According to DFT-HSE06, O-vacancy defect near the interface between HfO2 and Si(001) (2.7 Å into the amorphous HfO2 from interface 1, the upper (001) face of Si against HfO2, total charge 0, reaction: the O vacancy + H2 → 2 H on its cations) (remark: one path at one site in one model; the H2 is bound to the site; a doubtful saddle; no saddle lies above both ends; not checked against measurements) has a ΔETS vs. neutral site + H2(g) of 0.65 eV.
According to r2SCAN+rVV10//rev-vdW-DF2, the reaction Ni(dmap)2* → Ni(CH3N(CH3)CHCH(CH3)O)(dmap)* + H* on Ni/Si-terminated NiSi(111) precovered with 3.9 CH3 per nm² (1.54 nm² cell, dmap: 1-dimethylamino-2-propoxide) (remark: the same calculation in rev-vdW-DF2 missed its lab check on clean surfaces' barriers; the layer rearranges into a higher form than its reference, and a lower one may exist) has a transition-state energy relative to the gas-phase reactant of -0.75 eV.